DFT results

magnesium monoxide, (Cl_O–V_O) defect complex, ground-state configuration along the migration path by DFT-r2SCAN (remark: a rival form or path lies close; not checked against measurements) -> relaxation volume in charge state +3 with the Fermi level at the valence band maximum 23.6 Å³, relaxation volume in charge state +3 with the Fermi level at the conduction band minimum 53.0 Å³
β-trisilicon tetranitride, Agᵢ center, charge +1, atom: Si with 4 N at 1.70 to 1.77 Å, 2.7 Å from the defect by DFT-r2SCAN -> Si Bader charge q (ground state) 3.07 e, Si Bader charge variation ΔQ with respect to the perfect lattice -0.01 e